Simulation summary

An O atom (bonded to 3 In; to 3 In and 1 Zn without the defect; 2.47 Å from the defect) at an O vacancy holding one H (charge -1; as H on metal; the missing O was bonded to 4 In; nearest metals In at 1.9 Å, In at 2.0 Å, In at 2.5 Å, In at 2.7 Å and Ga at 3.6 Å) in low-density non-crystalline InGaZnO4 (mass density 5.53 g/cm³) was studied in DFT (r2SCAN) (remark: not checked against measurements; a learned potential made the glass; metals trap two of the electrons, and in HSE06 such forms are almost never as stable as charge +1; includes a lasting rearrangement of the glass; without the cell's charged background, about 0.2 eV higher per unit of positive charge; with the core hole its sign may differ), where its initial-state chemical shift of the O 1s binding energy from its mean in the defect-free film equals -0.34 eV and its defect-induced initial-state shift in the O 1s binding energy of the same atom equals 0.02 eV.